Calculated properties

WN2H [P3m1] by r²SCAN → calculated E$_{g}$ 0.00 eV